First-principles data

MACE-MPA-0 (machine-learned potential) run on ZnInSn (F-43m) finished: elastic tensor component C11 = 54.68 GPa, elastic tensor component C12 = 34.85 GPa, elastic tensor component C44 = -1.10 GPa
MACE-MPA-0 (machine-learned potential) run on La4PdNi (P4/mcc) finished: elastic tensor component C11 = 41.36 GPa, elastic tensor component C12 = 65.73 GPa, elastic tensor component C13 = 29.40 GPa, elastic tensor component C33 = 49.91 GPa, elastic tensor component C44 = 6.58 GPa
EAM (force field) run on cubic Mg2NiAg (Fm-3m) finished: elastic tensor component C11 = 68.89 GPa, elastic tensor component C12 = 80.09 GPa, elastic tensor component C44 = 48.56 GPa
PET-MAD-S 1.6 (machine-learned potential) run on tetragonal LaScGa2 (P4/mmm) finished: elastic tensor component C11 = 52.26 GPa, elastic tensor component C12 = 69.09 GPa, elastic tensor component C13 = 51.40 GPa, elastic tensor component C33 = 101.1 GPa, elastic tensor component C44 = 34.95 GPa